First-principles data

DFT-PBEsol predicts that Cs3RbAu2As2 [Pm] has an isotropic aggregate VS of 1.040 km/s and a Debye temperature ΘD from the average sound velocity of 106.8 K.